Simulation summary

PdAuIn2 (Fm-3m) | SCAN | volume: 18.3 Å³/atom
HgCd4STe4 (R3m), +0.8% biaxial strain in the (0001) plane | GGA-PBEsol | volume: 32.5 Å³/atom
ordered Si₀.₅Ge₀.₃₇₅Sn₀.₁₂₅ (Pm, No. 6) | r²SCAN+SOC | volume: 22.7 Å³/atom
Zr₂Ti₂CoIrSi₄ (C222, No. 21) | MACE-MPA-0 (machine-learned potential) | volume: 15.4 Å³/atom